crystal & case & functional & remark & result \\
\hline
Co(tmeda)(C2H4)Cl adsorbed on Al/Co-terminated CoAl(110) & tmeda: tetramethylethylenediamine & rev-vdW-DF2 & a pose with a barely broken bond is lower; some starts fell apart, so it may be short-lived & shortest adsorbate-to-substrate Cl–Co bond distance 2.34 Å; shortest adsorbate-to-substrate Cl–Al bond distance 2.65 Å; longest C-H bond length in the adsorbate 1.16 Å; r(Co–C) within the adsorbate 2.04 Å; longest intra-adsorbate C-C bond length 1.52 Å; r(Co–H) within the adsorbate 1.74 Å \\
Cl atom adsorbed on the clean Co(0001) surface & coverage 1.19 per nm² & rev-vdW-DF2 & - & shortest Cl(adsorbate)-Co(surface) bond length 2.33 Å \\
SiH$_2$Cl$_2$/CoSi(100) adsorption system (Co/Si-terminated, 20.5 Co/nm² preadsorbed) & 1.17 nm² cell & rev-vdW-DF2 & it may split as it lands & shortest adsorbate-to-substrate Cl–Co bond distance 2.44 Å; r(Cl–Si) within the adsorbate 2.08 Å; r(Si–H) within the adsorbate 1.48 Å \\